DFT results

vacuum-separated HfO2 (001) slab containing 6 cation planes and constructed from the tetragonal structure (space group P42/nmc), indexing cell 3.6 Å × 3.6 Å × 5.2 Å, H2O uptake of 4 per 25 Å² per side | r2SCAN+rVV10 (remark: not checked against measurements; it may have no barrier to the lower form; only metastable) | mean bond length of O bound to 2 cations (at the surface) 2.02 Å | mean Bader charge of O bound to 2 cations (at the surface) -1.27 e | mean bond length of O bound to 4 cations (at the surface) 2.21 Å | mean Bader charge of O bound to 4 cations (at the surface) -1.33 e | mean bond length of OH bound to 2 cations (at the surface) 2.23 Å | mean Bader charge of OH bound to 2 cations (at the surface) -0.69 e
free-standing (100) slab of nonpolar orthorhombic (Pbcn) ZrO2 with 6 cation layers, clean slab, indexed to a 5.0 × 5.6 × 5.2 Å bulk cell | r2SCAN+rVV10 (remark: not checked against measurements; the Pbcn crystal isn't quite a minimum; it may have no barrier to the lower form; only metastable) | mean bond length of O bound to 2 cations (at the surface) 2.02 Å | mean Bader charge of O bound to 2 cations (at the surface) -1.25 e | mean bond length of O bound to 3 cations (at the surface) 2.16 Å | mean Bader charge of O bound to 3 cations (at the surface) -1.36 e